DFT (r2SCAN) predicts that the (110) surface of Tl2Si2Se5 (Cmcm) has an ionization energy of 4.66 eV.
DFT (r2SCAN) predicts that a (110)-oriented Lu3AlO6 surface (Cmc21) has an ionization energy of 5.55 eV.